{"compound": "Hf4AlSi", "space_group": "No. 97", "method": "r2SCAN meta-GGA", "ratio of absorption cross-section to particle volume for a small sphere suspended in water at wavelengths of 400 to 700 nm [μm²/μm³]": 14, "ratio of absorption cross-section to particle volume for a small sphere suspended in water at wavelengths of 700 to 1350 nm [μm²/μm³]": 6.2}